* loss of one Cl atom from adsorbed Al(C2H5)Cl2 to the Al/Sc-terminated Al3Sc(111) surface, leaving Al(C2H5)Cl* and Cl*: r2SCAN+rVV10//rev-vdW-DF2 (remark: the same calculation in rev-vdW-DF2 missed its lab check) intrinsic activation energy of the surface step, from the adsorbed reactant 0.10 eV, E_TS relative to the gas-phase reactant -1.77 eV